Computed values

| Crystal | Case | Functional | Remark | Result |
|---|---|---|---|---|
| a-Si₃N₄ | Ag interstitial defect | HSE | this method failed its lab check in oxides; a learned potential made the glass; the carrier often lies away from the defect; often metastable | standard deviation over sites of the transition level above valence band (+3/+1) 0.36 eV |
| amorphous aluminum-oxygen (40 at.% Al and 60 at.% O) | substitutional Bi on the Al site | HSE | this method failed its lab check; a learned potential made the glass | standard deviation over sites of the transition level above valence band (+2/+1) 0.63 eV; standard deviation over sites of the transition level above valence band (+2/0) 0.60 eV |
| amorphous aluminum-magnesium-oxygen (28.6 at.% Al, 14.3 at.% Mg and 57.1 at.% O) | Ag interstitial defect | HSE | this method failed its lab check; a learned potential made the glass; the carrier often lies away from the defect | standard deviation over sites of the transition level above valence band (+3/+2) 0.46 eV; standard deviation over sites of the transition level above valence band (+3/+1) 0.15 eV |
| amorphous AlN | Te on Al's site | HSE | this method failed its lab check in oxides; a learned potential made the glass | standard deviation over sites of the transition level above valence band (+3/+2) 0.41 eV; standard deviation over sites of the transition level above valence band (+3/+1) 0.26 eV |
| amorphous titanium-oxygen (33.3 at.% Ti and 66.7 at.% O) | substitutional Ni on the Ti site | HSE | this method failed its lab check; a learned potential made the glass | standard deviation over sites of the transition level above valence band (-1/-2) 0.26 eV |